Calculated properties

MnPt2Se6 (manganese platinum selenide), isolated sheet by DFT (r2SCAN) → E_vac − E_CBM 4.9 eV
SrPdO3 (strontium palladium oxide) [Cmcm] by DFT (PBEsol) → VRH shear modulus G 72.07 GPa, Hill-averaged Young's modulus 186.3 GPa, maximum zone-centre vibrational frequency of the computational cell 580.8 cm⁻¹, ν (Hill average) 0.293, v_L (polycrystal) 6.093 km/s, S-wave velocity of the polycrystalline material 3.299 km/s
AlB2-type vanadium diboride [P6/mmm], Al atom occupying a vanadium lattice site (Al_V), site fraction 1/8 by WC (remark: doubtful: it includes the strain energy of another functional's geometry) → ΔE_sub 2.6 eV
intermetallic Nb6WAl [Pm-3], Ga atom occupying an Al lattice site (Ga_Al), site fraction 1/4 by PBEsol+DMFT → largest paramagnetic-state d-shell local moment at long times 0.072 Bohr magnetons, max. instantaneous d moment 1.735 Bohr magnetons
CsAuSe3 (cesium gold selenide) [C2/c], (001) surface plane, 14.1 Å thin film by r²SCAN+SOC → VBM depth below vacuum 5.1 eV
AsAuSi [P1], Sn atom occupying a Si lattice site (Sn_Si) (site 2 of 2), site fraction 1/12 by r²SCAN0 → theoretical largest energy gap near the Fermi level 1.536 eV, theoretical energy separation between the highest filled and lowest empty states 1.536 eV
Ti4ZnN3 (titanium zinc nitride) [P63/mmc], Al atom occupying a Zn lattice site (Al_Zn), dopant: Al, 25% by hybrid DFT (HSE06) → density of electronic states g(E) within roughly 0.4 eV on either side of the Fermi level 0.312 states/eV per atom
ordered Cd0.125Zn0.875Se0.125Te0.875 [Pm], neutral vacant Te site (Va_Te) (site 1 of 7), supercell size: 32 atoms by SG4 → theoretical largest energy gap near the Fermi level 0.523 eV, theoretical energy separation between the highest filled and lowest empty states 0.523 eV
AgGa3Al [P63mc] by PET-MAD-S 1.6 (machine-learned potential) → V/N 17 A^3/atom
intermetallic TiPdAu2(100) surface [Pmmn], 9.4 Å thin film by DFT (r2SCAN) → density of electronic states g(E) within roughly 0.2 eV on either side of the Fermi level 0.736 states/eV per atom
HfTi2B4 (hafnium titanium boride) [Immm], Nb atom occupying a Ti lattice site (Nb_Ti), site fraction 1/10 by r²SCAN+SOC → density of electronic states g(E) within roughly 0.4 eV on either side of the Fermi level 0.297 states/eV per atom
Mo3Ga3B (molybdenum gallium boride) [Imm2] by SevenNet-0 (machine-learned potential) (remark: doubtful: it relaxed to a cell whose proportions differ from the given one's by over 8%) → maximum zone-centre vibrational frequency of the computational cell 558.3 cm⁻¹, alloy formation enthalpy from the Immm parent compounds Mo3B4 and Mo3Ga4 220.1 meV per atom